We ran harmonic transition-state theory on rev-vdW-DF2 on the reaction Al(CH3CH(CH2)CH3)(acac)* → Al(CH3CH(CH2)CH3)* + acac* on Al-terminated RuAl(100) (acac: acetylacetonate) (remark: this method missed its lab check on barriers; DFT didn't follow the whole path) and found that its log10 of the forward rate constant in s⁻¹ (200 °C) is -8.8, its log10 of the forward rate constant in s⁻¹ (300 °C) is -4.7, its log10 of the forward rate constant in s⁻¹ (400 °C) is -1.7 and its log10 of the backward rate constant in s⁻¹ (300 °C, per site at unit coverages) is 11.5.

When the reaction H2* → 2 H* on Si-terminated tetragonal MoSi2(112) precovered with 16.9 F per nm² (1.24 nm² cell) is calculated with harmonic transition-state theory on r2SCAN+rVV10//rev-vdW-DF2 (remark: the same calculation in rev-vdW-DF2 missed its lab check on clean surfaces' barriers; the surface itself rearranges; the barrier may be too high, as the path starts above the reactants' lowest state; the layer rearranges into a higher form than its reference, and a lower one may exist; may include a further rebuilding of the surface; the saddle is mainly another motion than the bond's breaking), the log10 of the forward rate constant in s⁻¹ (200 °C) is -2.5, the log10 of the forward rate constant in s⁻¹ (300 °C) is -0.2, the log10 of the forward rate constant in s⁻¹ (400 °C) is 1.4 and the log10 of the backward rate constant in s⁻¹ (300 °C, per site at unit coverages) is 1.6.

We ran harmonic transition-state theory on r2SCAN+rVV10//rev-vdW-DF2 on SiClN(C(CH3)(NCH(CH3)2))(CH(CH3)2)* → iPr-amd* + SiCl* on the Ni/Si-terminated NiSi(111) surface (iPr-amd: N,N'-diisopropylacetamidinate) (remark: the same calculation in rev-vdW-DF2 missed its lab check on barriers; the surface itself rearranges) and found that its log10 of the forward rate constant in s⁻¹ (200 °C) is 4.3, its log10 of the forward rate constant in s⁻¹ (300 °C) is 6.0 and its log10 of the forward rate constant in s⁻¹ (400 °C) is 7.3.

When the reaction Ti(NH2)Br3* + H* → Ti(NH2)Br2* + HBr* on N/Ti-terminated TiN(100) is calculated with harmonic transition-state theory on rev-vdW-DF2 (remark: this method missed its lab check on barriers; freeing the products takes more than this barrier; only an estimate, as no saddle converged; a reactant or product has no intact minimum), the log10 of the forward rate constant in s⁻¹ (200 °C, per site at unit coverages) is -7.8, the log10 of the forward rate constant in s⁻¹ (300 °C, per site at unit coverages) is -3.8 and the log10 of the forward rate constant in s⁻¹ (400 °C, per site at unit coverages) is -1.0.

When the surface reaction RhHF5(ads) + H(ads) → RhF5(ads) + H2(ads) on Rh(111) is calculated with harmonic transition-state theory on r2SCAN+rVV10//rev-vdW-DF2 (remark: the same calculation in rev-vdW-DF2 missed its lab check on barriers; only an estimate, as no saddle converged; the slab's lower magnetic state isn't used), the log10 of the forward rate constant in s⁻¹ (200 °C, per site at unit coverages) is 6.2, the log10 of the forward rate constant in s⁻¹ (300 °C, per site at unit coverages) is 7.4, the log10 of the forward rate constant in s⁻¹ (400 °C, per site at unit coverages) is 8.3 and the log10 of the backward rate constant in s⁻¹ (300 °C, per site at unit coverages) is 4.1.

We ran harmonic transition-state theory on r2SCAN+rVV10//rev-vdW-DF2 on *MoOCl4 → *MoOCl3 + *Cl on Mo(110) predosed with oxygen to 5.3 atoms nm⁻² (cell cross-section 1.12 nm^2) (remark: the same calculation in rev-vdW-DF2 missed its lab check on clean surfaces' barriers; the layer rearranges into a higher form than its reference, and a lower one may exist; an adsorbed state may be short-lived; it may split as it lands) and found that its log10 of the forward rate constant in s⁻¹ (200 °C) is 12.1, its log10 of the forward rate constant in s⁻¹ (300 °C) is 12.2 and its log10 of the forward rate constant in s⁻¹ (400 °C) is 12.2.

When Al(C2H5)I* → Al(C2H5)* + I* on Al/Sc-terminated Al3Sc(111) is calculated with harmonic transition-state theory on optB88-vdW//rev-vdW-DF2 (remark: the same calculation in rev-vdW-DF2 missed its lab check on barriers), the log10 of the forward rate constant in s⁻¹ (200 °C) is 12.1, the log10 of the forward rate constant in s⁻¹ (300 °C) is 12.2, the log10 of the forward rate constant in s⁻¹ (400 °C) is 12.2 and the log10 of the backward rate constant in s⁻¹ (300 °C, per site at unit coverages) is 11.2.

We ran harmonic transition-state theory on r2SCAN+rVV10//rev-vdW-DF2 on cyclo[C(CHCH3)CHCHCHCH](ads) → CH3CHC(CH)CHCHCH(ads) on the Si-terminated (111) surface of CoSi2 (remark: the same calculation in rev-vdW-DF2 missed its lab check on barriers) and found that its log10 of the forward rate constant in s⁻¹ (200 °C) is 4.0, its log10 of the forward rate constant in s⁻¹ (300 °C) is 5.5, its log10 of the forward rate constant in s⁻¹ (400 °C) is 6.5, its log10 of the backward rate constant in s⁻¹ (300 °C) is 7.1 and its log10 of the reaction probability per collision from the gas (300 °C) is 0.0.